Simulation summary

DFT (r2SCAN) gives Mo2MgN2S2(0001) surface (#164) a valence band maximum below the vacuum level of 4.9 eV.